Computed values

We ran TASK on r²SCAN geometries on the intrinsic stacking fault (ISF) on (111) in zinc(II) selenide in No. 216 (under 3% tensile strain along the plane's normal, counting the work against that constant stress, repeated every 47 Å) (remark: not checked against measurements) and found that its calculated energy gap Eg of the pristine crystal (no fault) is 2.736 eV. When the coherent (111) twin boundary in gallium(III) phosphide in No. 216 (a rotation twin, under 3% compressive strain along the plane's normal, counting the work against that constant stress, repeated every 34 Å) is calculated with HSE06 on r²SCAN geometries (remark: not checked against measurements), the calculated energy gap Eg of the pristine crystal (no fault) is 1.977 eV. When the quadruple Shockley stacking fault (4SSF) (4,4) on the (0001) plane of silicon carbide in No. 186 (4H polytype, Zhdanov numbers counted towards the Si face, repeated every 60 Å) is calculated with TASK on r²SCAN geometries (remark: not checked against measurements), the calculated energy gap Eg of the pristine crystal (no fault) is 2.961 eV. We ran TASK on r²SCAN geometries on the intrinsic stacking fault on (111) in InSb in F-43m (under 3% tensile strain along the plane's normal, counting the work against that constant stress, repeated every 43 Å) (remark: not checked against measurements) and found that its calculated energy gap Eg of the pristine crystal (no fault) is 0.142 eV. We ran DFT (r2SCAN) on the twin lamella three spacings thick on (111) in CdSe in F-43m (both faces together, repeated every 53 Å) (remark: not checked against measurements) and found that its calculated energy gap Eg of the pristine crystal (no fault) is 1.046 eV. We ran HSE06 on r²SCAN geometries on the four-layer hexagonal inclusion on (111) in gallium(III) arsenide in No. 216 (both faces together, repeated every 52 Å) (remark: not checked against measurements) and found that its calculated energy gap Eg of the pristine crystal (no fault) is 1.354 eV. We ran HSE06 on r²SCAN geometries on the three-layer twin on (111) in boron arsenide in No. 216 (both faces together, repeated every 50 Å) (remark: not checked against measurements) and found that its calculated energy gap Eg of the pristine crystal (no fault) is 1.827 eV. We ran DFT (r2SCAN) on the intrinsic I1 fault on the (0001) plane in gallium(III) nitride in No. 186 (under 2% tensile biaxial strain in the plane, repeated every 49 Å) (remark: not checked against measurements) and found that its calculated energy gap Eg of the pristine crystal (no fault) is 2.113 eV. When the (111) CTB centred on an anion layer in scandium mononitride in No. 225 (repeated every 28 Å) is calculated with HSE06 on r²SCAN geometries (remark: not checked against measurements), the calculated energy gap Eg of the pristine crystal (no fault) is 0.916 eV. We ran HSE06 on r²SCAN geometries on the coherent (111) twin boundary in indium(III) arsenide in No. 216 (a rotation twin, under 3% tensile strain along the plane's normal, counting the work against that constant stress, repeated every 36 Å) (remark: not checked against measurements) and found that its calculated energy gap Eg of the pristine crystal (no fault) is 0.116 eV. When the twin lamella three spacings thick on (111) in InP in F-43m (both faces together, repeated every 51 Å) is calculated with HSE06 on r²SCAN geometries (remark: not checked against measurements), the calculated energy gap Eg of the pristine crystal (no fault) is 1.350 eV. We ran HSE06 on r²SCAN geometries on the shifted (110) antiphase boundary in zinc sulphide in No. 216 (after sliding sideways from the ideal structure, repeated every 31 Å) (remark: not checked against measurements) and found that its calculated energy gap Eg of the pristine crystal (no fault) is 3.376 eV. We ran HSE06 on r²SCAN geometries on the coherent (111) twin boundary in aluminum arsenide in No. 216 (a rotation twin, under 3% tensile strain along the plane's normal, counting the work against that constant stress, repeated every 34 Å) (remark: not checked against measurements) and found that its calculated energy gap Eg of the pristine crystal (no fault) is 2.033 eV. When the I2 stacking fault on (0001) in Si in P63/mmc (repeated every 51 Å) is calculated with HSE06 on r²SCAN geometries, the calculated energy gap Eg of the pristine crystal (no fault) is 0.970 eV. When the intrinsic stacking fault (ISF) on (111) in zinc telluride in No. 216 (under 3% compressive strain along the plane's normal, counting the work against that constant stress, repeated every 48 Å) is calculated with DFT (r2SCAN) (remark: not checked against measurements), the calculated energy gap Eg of the pristine crystal (no fault) is 1.803 eV. We ran TASK on r²SCAN geometries on the intrinsic stacking fault (ISF) on (111) in boron nitride in No. 216 (under 2% tensile biaxial strain in the plane, repeated every 48 Å) (remark: not checked against measurements) and found that its calculated energy gap Eg of the pristine crystal (no fault) is 5.335 eV.